Simulation summary

HISS gives a vacancy–P defect pair (Va<sub>Si</sub>–P<sub>Si</sub>) in low quartz (SiO<sub>2</sub>) (spin state with total moment 1 μB for defect charge 0 and 0 μB for defect charge -1, metastable form of the defect at charge -1) (remark: one vibration describes it poorly; such values missed their lab check) a S<sub>HR</sub> in charge state 0, from the geometry of charge state -1 of 60, a ħω_eff, charge state q = 0, along the 0/-1 configuration coordinate of 32 meV, a S<sub>HR</sub> in charge state -1, from the geometry of charge state 0 of 47, a ħω_eff, charge state q = -1, along the 0/-1 configuration coordinate of 46 meV and a photoluminescence linewidth at 0 K for recombination of a valence-band hole with the defect in charge state -1 of 0.64 eV.

BEEF-vdW on rescaled rev-vdW-DF2 geometries gives H substituting for one Ti atom 2.2 Å below the (100) surface of TiN (H at the side of the vacancy, vacancy formation included) (remark: the same calculation in rev-vdW-DF2 missed its lab check on pure metals; reference state: run without spin, though it may be magnetic) an energy change on moving the impurity to this site from an equivalent site 4.2 Å below the surface of -0.56 eV.

HISS gives B on Ge's site in alpha-quartz GeO2 (P3121) (net spin 2 μB at charge +1 and 1 μB at charge 0, in a metastable form at charge +1) (remark: the same atoms are lower as another defect) a mass-weighted structural difference ΔQ = (Σ m<sub>i</sub> ΔR_i²)^½ between charge states +1 and 0 of 2.97 amu^½ Å and a largest shift in atomic position between the relaxed +1 and 0 charge states of 0.24 Å.

DD-RSH-CAM predicts that a Pt interstitial in ordered Hf<sub>0.5</sub>Zr<sub>0.5</sub>O<sub>2</sub> (Cmmm) (remark: a further charge may be stable; a lower state may be missing; this method missed its lab check) has a highest stable defect charge state of 4 e.

r2SCAN+rVV10 predicts that Se-site Sn in ordered GeSe<sub>0.75</sub>S<sub>0.25</sub> (P-1) (ordered alloy, Wyckoff position 2i, coordinated by 3 Ge at an average distance of 2.57 Å) has a Bader charge on Sn for defect charge state q = +4 of 0.78 e, a Bader charge on Sn for defect charge state q = +2 of 0.57 e, a Bader charge on Sn for defect charge state q = 0 of 0.25 e, a Bader charge on Sn for defect charge state q = -1 of 0.11 e and a Bader charge on Sn for defect charge state q = -2 of 0.02 e.

binary-encounter-Bethe (BEB) theory on G0W0 levels//ωB97X-D3(BJ) predicts that gaseous POBr2 (name: dibromooxophosphorus) (remark: not checked against measurements) has a total electron-impact ionization cross section at 10 eV of 0.00991 Å², a total electron-impact ionization cross section at 12 eV of 0.298 Å², a total electron-impact ionization cross section at 15 eV of 1.96 Å², a total electron-impact ionization cross section at 20 eV of 4.98 Å², a total electron-impact ionization cross section at 30 eV of 8.95 Å² and a total electron-impact ionization cross section at 50 eV of 12.0 Å².

optB88-vdW//rev-vdW-DF2 gives the reaction SiH3CH3* → CH3* + SiH3* on Ni-terminated δ-Ni2Si(100) (axes b < a < c) precovered with 2.9 PF3 per nm² (1.05 nm² of surface per periodic cell) (remark: the same calculation in rev-vdW-DF2 missed its lab check on clean surfaces' barriers; the barrier may be too high, as the path starts above the reactants' lowest state; the layer rearranges into a higher form than its reference, and a lower one may exist; the clean surface's value is doubtful) a ΔΔE_TS (covered − clean, each vs. gas phase) of 0.35 eV.

LAK on r2SCAN+rVV10 geometries predicts that HfS2 (P-3m1) with P on 5.56% of the S sites (1.7×10²¹ cm⁻³) (ordered uncharged dopants in a bulk layered crystal, r2SCAN+rVV10-optimized lattice of the undoped material, spin-orbit effects ignored) (remark: not checked against measurements; one dopant per cell can't show mixed charge states) has a free-hole density normalized to the dopant density (p/N<sub>dop</sub>) of 1.

rev-vdW-DF2 predicts that Al(CH<sub>3</sub>)<sub>2</sub> adsorbed on the mixed aluminum/iridium-terminated (110) face of IrAl already covered with 7.8 chlorine atoms per square nanometer (1.02 nm² of surface per periodic cell) (remark: this method missed its lab check on clean surfaces; it binds differently on the clean surface) has a change in adsorption energy relative to the clean surface (positive = weaker binding) of 0.31 eV.

rev-vdW-DF2 on r2SCAN+rVV10 geometries predicts that one H2O molecule in a-In<sub>2</sub>O<sub>3</sub> (remark: not checked against measurements; a learned potential made the glass; for the intact gas, which may also react with the glass; in some cells the energy may include a settling of the glass, or a lower site may be missing) has an incorporation energy at the lowest-energy site (relative to the isolated gas species, negative if bound, median of 5 supercells) of 0.16 eV.

DFT-r2SCAN predicts that an In atom (bonded to 6 O; 3.51 Å from the defect) at an O vacancy holding two H (charge 0; as two H on metals; the missing O was bonded to 3 Ga; nearest metals Ga at 2.0 Å, Ga at 2.1 Å, Ga at 2.5 Å, Ga at 3.4 Å and In at 3.5 Å) in amorphous In-Ga oxide (In:Ga = 1:5) (remark: such values missed their lab check, which had only other elements; a learned potential made the glass) has a C_Q(¹¹⁵In) of 74 MHz and an EFG tensor asymmetry of 0.34.

RPBE gives Al diffusion along the Cu(111)/Ti(0001) coincidence interface (4:3 interface supercell, azimuthal rotation 30°, misfit strain of -0.6% and -0.6% taken up by Ti) (remark: the same calculation in r2SCAN missed its lab check; an idealized interface; may depend on the cell's width) a change in diffusion activation energy from bulk to boundary (direction of lowest activation energy) of -0.29 eV and an activation enthalpy of s·δ·D<sub>gb</sub> relative to volume diffusion, lowest-energy direction of -0.33 eV.

harmonic transition-state theory on r2SCAN+rVV10//rev-vdW-DF2 predicts that the reaction WHCp2* → WH(Cp)* + (Cp)* on W(110) (remark: the same calculation in rev-vdW-DF2 missed its lab check on barriers; an adsorbate's ring lies on the surface, and has nearly left its metal) has a base-10 logarithm of the forward reaction rate constant in s⁻¹ at 200 °C of 9.9, a base-10 logarithm of the forward reaction rate constant in s⁻¹ at 300 °C of 10.4 and a base-10 logarithm of the forward reaction rate constant in s⁻¹ at 400 °C of 10.7.

DFT-r2SCAN predicts that polar orthorhombic (Pca21) HfO2 with Sr on 3.12% of the cation sites and Mo on 3.12% of the cation sites (stress-free, one quasi-random Hf30SrMoO64 cell, uniform polarization reversal through the tetragonal structure) (remark: not checked against measurements) has a total energy change on polarization reversal with the dopant configuration frozen of -7.6 meV per formula unit and a half of the polarisation reversal 2P_s along the c-axis of 50.1 μC/cm².

r2SCAN ΔSCF on r2SCAN+rVV10 geometries predicts that a Cl atom (bonded to Si, and to Hf of the surface; one of 2 alike) of intact adsorbed SiMeCl3 on OH-terminated amorphous HfO<sub>2</sub> (6.7 OH nm⁻²) (coverage = 0.84/nm2) (remark: its lab check passed, but had no case like this; one small patch, and a learned potential made the glass; at best metastable, as a reacted form is lower; a bond of the surface opens) has a BE(Cl 2p3/2) relative to E<sub>vac</sub> of the surface prior to adsorption (single-line experimental calibration) of 203.38 eV.

LAK on r2SCAN geometries gives Mg-doped SiGe (F-43m, 6.25% of Ge sites substituted, 1.5×10²¹ cm⁻³) (ordered alloy, neutral dopants in a periodic supercell, undoped r2SCAN lattice parameters, without SOC) (remark: the same calculation in HSE06 missed its lab check) a calculated band gap change of the undoped host at the same hole concentration in a jellium background of 0.059 eV, a Drude effective mass of the pure host with as many valence-band holes on a homogeneous negative background of 0.410 m0 and an unscreened ħω_p (undoped host, same hole concentration in jellium) of 3.14 eV.

HSE06 ΔSCF predicts that an added F atom (bonded to 1 Zn at 2.09 Å and 2 Hf at 2.19 to 2.52 Å; 0.2 Å into the amorphous HfO2 from the interface) at an O vacancy with added 2 F (charge 0; 1.4 Å into the amorphous HfO2 from the interface) in a stack of amorphous HfO2 on amorphous InGa3Zn2O8 (remark: atoms' shifts narrowly missed their lab check; one small model of the interface; includes a wider rearrangement of the stack) has a core-level F 1s binding energy (on a scale that puts the mean O 1s line of the amorphous HfO2 at 531 eV, calibrated to one measured line of each element) of 685.49 eV.

PBEsol on r2SCAN geometries gives Os migration by the vacancy mechanism in MoP (P-6m2) (on Mo's site, paired with a vacancy of Mo) (remark: not checked against measurements; a structure wasn't relaxed in its final electronic state; activation energies built on it missed their lab check) an activation energy for migration within the (001) plane of 4.13 eV, an upper limit on the migration energy for diffusion in all three dimensions of 5.86 eV and a highest saddle-point energy for solute jumps, relative to the most stable solute–vacancy pair of 3.00 eV.

DFT-r2SCAN predicts that a Zn atom (bonded to 4 O; 3.91 Å from the defect) at an O vacancy holding one H (charge +1; as H on metal; the missing O was bonded to 1 In and 3 Zn; nearest metals In at 1.8 Å, Zn at 2.1 Å, Zn at 2.2 Å, Zn at 2.2 Å and In at 3.3 Å) in indium zinc oxide (amorphous, 1 In per 3 Zn) (remark: not checked against measurements; a learned potential made the glass; without the cell's charged background, about 0.2 eV higher per unit of positive charge; with the core hole its sign may differ) has an initial-state chemical shift of the Zn 1s binding energy from its mean in the defect-free film of 0.15 eV and a Zn 1s binding energy shift without final-state effects, relative to the same atom in the absence of the defect of -0.07 eV.

HSE06 on r2SCAN geometries gives an In atom (bonded to 5 O at 2.04 to 2.24 Å) in amorphous In-Ga-Zn oxide (In:Ga:Zn = 3:1:1) (defect-free, quenched sample 5) (remark: such values missed their lab check, which had only other elements; a learned potential made the glass) a C_Q(¹¹⁵In) of 179 MHz.

HSE06 on r2SCAN geometries gives an O atom (bonded to 2 Ga and 1 Zn; 2.47 Å from the defect) at interstitial H (charge -1; as a hydroxyl; nearest metals Zn at 2.2 Å, Ga at 2.5 Å, Zn at 2.5 Å, Zn at 2.7 Å and Ga at 3.0 Å) in gallium zinc oxide (amorphous, 1 Ga per 1 Zn) (remark: such values missed their lab check; a learned potential made the glass; metals trap two of the electrons; the sign means little, as η is near 1) an electric quadrupole coupling constant C_Q of the O-17 nucleus of 4.74 MHz.

r2SCAN on HSE06 geometries gives Ga on As's site next to N on As's site in zinc-blende GaAs (F-43m) (charge -1, spin 1/2, about C1 symmetry, nucleus: As with 4 Ga at 2.45 to 2.50 Å, 4.0 Å from the atom with the most spin) (remark: the isotropic part lacks core polarization; in a test radical the isotropic part was over 25% off the all-electron value) a ⁷⁵As isotropic hyperfine coupling constant a<sub>iso</sub> of 63.2 MHz and a ⁷⁵As anisotropic hyperfine constant b (A∥ = a + 2b) of 19.2 MHz.

r2SCAN molecular dynamics gives one impact of a neutral 50 eV Ar atom on clean (110)-oriented molybdenum surface (perpendicular incidence, nominal impact point 0.1 Å from the midpoint of the top layer's widest interatomic gap, incidence axis 1.56 and 1.72 Å from Mo atoms in that layer, T<sub>s</sub> = 0 K, depth zero at the host's topmost atom and increasing into the bulk) (remark: one trajectory, not a mean) a ΔPE at 209 fs of 25.10 eV, a ΔPE at 249.9 fs of 24.40 eV and a ΔPE at 549.7 fs of 16.02 eV.

HISS predicts that F on O's site in amorphous In-Ga-Zn oxide (In:Ga:Zn = 3:2:1) (at an O site originally bonded to Ga at 1.87 Å, Zn at 2.04 Å, Zn at 2.09 Å, In at 2.10 Å) (remark: a learned potential made the glass; not checked against measurements; one site in one model; one of its charges may have a lower form; includes a lasting rearrangement of the glass) has a charge-state transition level (1+/1−) under the CBM of -0.79 eV.

r2SCAN+rVV10 gives the reaction O-La(iPrCp)2* + H2O → O-La(iPrCp)(OH)* + iPrCpH (co-reactant's ligand exchange; following O-H* + La(iPrCp)3 → O-La(iPrCp)2* + iPrCpH; the grafted La is bonded to one O and two OH of the surface) on hydroxylated hexagonal La<sub>2</sub>O<sub>3</sub>(0001) at a coverage of 10.0 OH per nm² (cell cross-section 1.20 nm² parallel to the surface) a d(H–C) at the TS (bond formed) of 1.29 Å, a d(La–O) at the TS (bond formed) of 2.79 Å, a transition-state interatomic distance of the O–H bond broken in the reaction of 1.37 Å, a length of the shortest of 5 scissile La–C bonds in the TS geometry of 3.11 Å, a TS bond length r(La–C), longest of 5 bonds broken in the reaction of 4.42 Å and a lower bound on the imaginary mode frequency at the first-order saddle point of 685 1/cm.

DFT-r2SCAN gives a N–P defect pair (N<sub>i</sub>–P<sub>Si</sub>) in 4H-SiC (P6<sub>3</sub>mc) (ground-state configuration in each charge state) (remark: not checked against measurements) a relaxation volume in charge state 0 of 8.3 Å³, a slope of the defect formation energy versus biaxial strain in the (001) plane (tensile positive) for charge state 0 of -341 meV/%, a dE_f/dε for uniaxial stress ∥ [100] (ε > 0 in tension, q = 0, min. over orientations) of -221 meV/% and a highest slope of formation energy vs. tensile strain among defect orientations, uniaxial stress along [100], charge 0 of 33 meV/%.

ωB97X-D3(BJ) gives the bimolecular gas-phase exchange GeH(CH<sub>3</sub>)<sub>3</sub> + Al(CH<sub>3</sub>)<sub>3</sub> → Ge(CH<sub>3</sub>)<sub>4</sub> + AlH(CH<sub>3</sub>)<sub>2</sub> a r_Ge–C (new bond in product 1) of 1.95 Å, a Mayer bond order of the first product's new germanium–carbon bond of 1.05, a Hirshfeld charge of Ge in the first product of 0.40 e, a r(Al–H) for the bond formed in the second product of 1.59 Å, a MBO(Al–H) for the new bond in the second product of 0.94 and a Hirshfeld charge on Al in the second product of 0.55 e.

RPBE//rev-vdW-DF2 gives Ir(hfac)(CO)2 adsorbed on Ir(211) precovered with 7.7 NH per nm² (1.82 nm² cell, hfac: hexafluoroacetylacetonate) (remark: the same calculation in rev-vdW-DF2 missed its lab check on clean surfaces; an adsorbed state may be short-lived; it may split as it lands) a chemisorption or physisorption energy (negative if bound) of 0.59 eV.

DFT-r2SCAN predicts that a vacancy–Cu defect pair (Va<sub>Zn</sub>–Cu<sub>Zn</sub>) in wurtzite ZnO (spin state with total moment 2 μB for defect charge -1 and 1 μB for defect charge -2, metastable form of the defect at charge -1) (remark: such values missed their lab check) has an E<sub>rel</sub> (q = -1, from the q = -2 geometry) of 0.37 eV, a S<sub>HR</sub> in charge state -1, from the geometry of charge state -2 of 10, a ħω_eff, charge state q = -1, along the -1/-2 configuration coordinate of 23 meV, an E<sub>rel</sub> (q = -2, from the q = -1 geometry) of 0.45 eV, a S<sub>HR</sub> in charge state -2, from the geometry of charge state -1 of 13 and a ħω_eff, charge state q = -2, along the -1/-2 configuration coordinate of 25 meV.

binary-encounter-Bethe (BEB) theory on G0W0 levels//ωB97X-D3(BJ) predicts that gaseous In(vinyl) (name: vinylindium) (remark: not checked against measurements) has an electron collisional ionisation rate coefficient in a Maxwellian plasma with kT_e = 2 eV of 7.7e-16 m³/s, an electron collisional ionisation rate coefficient in a Maxwellian plasma with kT_e = 3 eV of 4.4e-15 m³/s, an electron collisional ionisation rate coefficient in a Maxwellian plasma with kT_e = 5 eV of 2.1e-14 m³/s and an electron collisional ionisation rate coefficient in a Maxwellian plasma with kT_e = 10 eV of 8.6e-14 m³/s.

DFT-r2SCAN gives Mg in solid solution in RhSi (Pnma) (rich limits from the elemental reference phases or the onset of spontaneous vacancy formation, neglecting secondary compound phases) (remark: this method missed its lab check) an equilibrium activation energy Q for diffusion via Si vacancies in the Rh-rich limit, measured from its lowest-energy site of 2.14 eV and an equilibrium activation energy for diffusion by the Si vacancy mechanism, relative to its most stable site (Si-rich limit) of 4.89 eV.

DFT-HSE06 gives Ce-site vanadium in ceria (CeO<sub>2</sub>) (Fm-3m) a d<sub>min</sub>(V–O), q = +2 of 1.74 Å, a V dopant offset from the lattice site at q = +2 of 0.02 Å, a d<sub>min</sub>(V–O), q = +1 of 1.74 Å, a V dopant offset from the lattice site at q = +1 of 0.00 Å, a d<sub>min</sub>(V–O), q = -1 of 2.09 Å and a V dopant offset from the lattice site at q = -1 of 0.30 Å.